First-principles data

CaPdBr6 in R-3; DFT-PBE; mass per unit volume 4.333 g/cm^3; average nearest-neighbor distance 2.577 Å; lattice parameter a 6.695 Å; c-axis length 18.54 Å; Br-site bond distance averaged over the first neighbor shell 2.521 Å
Ba2ZnTeO6 in Fm-3m, -1% biaxial strain in the (001) plane; DFT-PBE; ΔE vs. the undeformed cell 1.055 meV per atom; mean in-plane stress σ∥ (positive = tensile) -1.238 GPa